First-principles data

| Formula | Symmetry | Method | Result |
|---|---|---|---|
| C11H9N3O | #2 | r²SCAN+rVV10 | DOS effective mass m_d* of the conduction band 13 m0; effective density of states in the conduction band at 300 K 1.2e+21 cm⁻³; E_CB2 − E_CB1 0.06 eV; hole effective mass m_p* 9.7 m0; valence-band density-of-states effective mass 8.0 m0; valence band effective density of states N_v at 300 K 5.7e+20 cm⁻³ |
| C10H11NTe | #2 | r²SCAN+rVV10 | conduction-band effective mass 3.90 m0 |
| Y2RuAlC | #123 | DFT-r2SCAN | average volume of yttrium atoms by Bader partitioning 15.5 Å^3; average volume of ruthenium atoms by Bader partitioning 23.7 Å^3; average volume of aluminum atoms by Bader partitioning 28.2 Å^3; average volume of carbon atoms by Bader partitioning 12.6 Å^3 |
| Sc4RuGa | #123 | DFT-r2SCAN | Sc 3d partial density of states at the Fermi level per eV per Sc atom 0.86; Ru 4d partial density of states at the Fermi level per eV per Ru atom 0.28; Ga 4s partial density of states at the Fermi level per eV per Ga atom 0.021; Ga 4p partial density of states at the Fermi level per eV per Ga atom 0.32 |
| Cs2NaLuI6 | Fm-3m | r²SCAN+rVV10 | E(VB) − E(VB−1) 0.00 eV |
| BaCo2Sn2 | #15 | DFT-r2SCAN | average volume of barium atoms by Bader partitioning 27.8 Å^3; average volume of cobalt atoms by Bader partitioning 17.9 Å^3; average volume of tin atoms by Bader partitioning 29.2 Å^3 |
| Sc2CO | #15 | DFT-r2SCAN | resistivity–mean free path product along the worst axis 373 ×10⁻¹⁶ Ω m² |
| Ag2Ga2Bi | #139 | DFT-r2SCAN | resistivity–mean free path product along the worst axis 14.7 ×10⁻¹⁶ Ω m² |